Calculated properties

With scalar-relativistic r2SCAN, we obtain for an isolated pair of neutral C and S atoms (lowest electronic state found) an energy gap between the two lowest electronic configurations found at 0.07 Å of 0.48 eV, an energy gap between the two lowest electronic configurations found at 0.1 Å of 0.41 eV, an energy gap between the two lowest electronic configurations found at 0.125 Å of 0.27 eV, an energy gap between the two lowest electronic configurations found at 0.7 Å of 0.04 eV and an energy gap between the two lowest electronic configurations found at 0.8 Å of 0.44 eV.

Calculations on an isolated pair of neutral Sn and Au atoms (lowest electronic state found) with scalar-relativistic r2SCAN yield an energy gap between the two lowest electronic configurations found at 0.4 Å of 0.61 eV, an energy gap between the two lowest electronic configurations found at 0.5 Å of 0.07 eV, an energy gap between the two lowest electronic configurations found at 0.6 Å of 0.62 eV, an energy gap between the two lowest electronic configurations found at 1.2 Å of 0.12 eV, an energy gap between the two lowest electronic configurations found at 1.4 Å of 0.23 eV and an energy gap between the two lowest electronic configurations found at 1.5 Å of 0.42 eV.

With scalar-relativistic r2SCAN, we obtain for a pair of neutral C and P atoms in vacuum (energetically lowest electronic state obtained) an energy gap between the two lowest electronic configurations found at 0.07 Å of 0.04 eV, an energy gap between the two lowest electronic configurations found at 0.1 Å of 0.31 eV, an energy gap between the two lowest electronic configurations found at 0.125 Å of 0.67 eV, an energy gap between the two lowest electronic configurations found at 0.15 Å of 0.51 eV, an energy gap between the two lowest electronic configurations found at 0.2 Å of 0.63 eV and an energy gap between the two lowest electronic configurations found at 0.8 Å of 0.85 eV.

With scalar-relativistic r2SCAN, we obtain for a pair of neutral C and Y atoms in vacuum (energetically lowest electronic state obtained) an energy gap between the two lowest electronic configurations found at 0.3 Å of 0.61 eV, an energy gap between the two lowest electronic configurations found at 0.35 Å of 0.34 eV, an energy gap between the two lowest electronic configurations found at 0.4 Å of 0.24 eV, an energy gap between the two lowest electronic configurations found at 0.45 Å of 0.31 eV, an energy gap between the two lowest electronic configurations found at 0.5 Å of 0.20 eV and an energy gap between the two lowest electronic configurations found at 0.6 Å of 0.10 eV.

With scalar-relativistic r2SCAN, we obtain for a pair of neutral Mg and W atoms in vacuum (energetically lowest electronic state obtained) an energy gap between the two lowest electronic configurations found at 0.25 Å of 0.25 eV, an energy gap between the two lowest electronic configurations found at 0.4 Å of 0.61 eV, an energy gap between the two lowest electronic configurations found at 0.45 Å of 0.08 eV, an energy gap between the two lowest electronic configurations found at 0.5 Å of 0.03 eV, an energy gap between the two lowest electronic configurations found at 0.7 Å of 0.91 eV and an energy gap between the two lowest electronic configurations found at 0.8 Å of 0.51 eV.

Calculations on a pair of neutral S and Pd atoms in vacuum (energetically lowest electronic state obtained) with scalar-relativistic r2SCAN yield an energy gap between the two lowest electronic configurations found at 0.25 Å of 0.37 eV, an energy gap between the two lowest electronic configurations found at 0.3 Å of 0.62 eV, an energy gap between the two lowest electronic configurations found at 0.8 Å of 0.48 eV, an energy gap between the two lowest electronic configurations found at 0.9 Å of 0.30 eV, an energy gap between the two lowest electronic configurations found at 1 Å of 0.62 eV and an energy gap between the two lowest electronic configurations found at 1.1 Å of 0.10 eV.

With scalar-relativistic r2SCAN, we obtain for a pair of neutral Cd and I atoms in vacuum (energetically lowest electronic state obtained) an energy gap between the two lowest electronic configurations found at 0.6 Å of 0.98 eV, an energy gap between the two lowest electronic configurations found at 0.7 Å of 0.15 eV, an energy gap between the two lowest electronic configurations found at 0.8 Å of 0.02 eV and an energy gap between the two lowest electronic configurations found at 0.9 Å of 0.86 eV.

With scalar-relativistic r2SCAN, we obtain for a pair of neutral O and Fe atoms in vacuum (energetically lowest electronic state obtained) an energy gap between the two lowest electronic configurations found at 0.45 Å of 0.17 eV, an energy gap between the two lowest electronic configurations found at 0.5 Å of 0.25 eV, an energy gap between the two lowest electronic configurations found at 0.6 Å of 0.33 eV, an energy gap between the two lowest electronic configurations found at 0.7 Å of 0.22 eV, an energy gap between the two lowest electronic configurations found at 0.8 Å of 0.02 eV and an energy gap between the two lowest electronic configurations found at 0.9 Å of 0.15 eV.

Calculations on an isolated pair of neutral As and Re atoms (lowest electronic state found) with scalar-relativistic r2SCAN yield an energy gap between the two lowest electronic configurations found at 0.35 Å of 0.11 eV, an energy gap between the two lowest electronic configurations found at 0.4 Å of 0.29 eV, an energy gap between the two lowest electronic configurations found at 0.5 Å of 0.55 eV, an energy gap between the two lowest electronic configurations found at 1.2 Å of 0.29 eV, an energy gap between the two lowest electronic configurations found at 1.3 Å of 0.12 eV and an energy gap between the two lowest electronic configurations found at 1.4 Å of 0.07 eV.

Calculations on an isolated pair of neutral Fe and I atoms (lowest electronic state found) with scalar-relativistic r2SCAN yield an energy gap between the two lowest electronic configurations found at 1.4 Å of 0.78 eV, an energy gap between the two lowest electronic configurations found at 1.5 Å of 0.85 eV, an energy gap between the two lowest electronic configurations found at 1.6 Å of 0.74 eV, an energy gap between the two lowest electronic configurations found at 1.8 Å of 0.49 eV, an energy gap between the two lowest electronic configurations found at 2 Å of 0.35 eV and an energy gap between the two lowest electronic configurations found at 2.2 Å of 0.27 eV.

Calculations on a pair of neutral Mn and Rh atoms in vacuum (energetically lowest electronic state obtained) with scalar-relativistic r2SCAN yield an energy gap between the two lowest electronic configurations found at 0.7 Å of 0.81 eV, an energy gap between the two lowest electronic configurations found at 0.8 Å of 0.83 eV, an energy gap between the two lowest electronic configurations found at 0.9 Å of 0.51 eV, an energy gap between the two lowest electronic configurations found at 1 Å of 0.04 eV, an energy gap between the two lowest electronic configurations found at 1.1 Å of 0.01 eV and an energy gap between the two lowest electronic configurations found at 1.2 Å of 0.24 eV.

Calculations on a pair of neutral B and Xe atoms in vacuum (energetically lowest electronic state obtained) with scalar-relativistic r2SCAN yield an energy gap between the two lowest electronic configurations found at 0.15 Å of 0.58 eV, an energy gap between the two lowest electronic configurations found at 0.35 Å of 0.53 eV, an energy gap between the two lowest electronic configurations found at 0.7 Å of 0.39 eV, an energy gap between the two lowest electronic configurations found at 0.8 Å of 0.84 eV, an energy gap between the two lowest electronic configurations found at 1.1 Å of 0.62 eV and an energy gap between the two lowest electronic configurations found at 1.2 Å of 0.46 eV.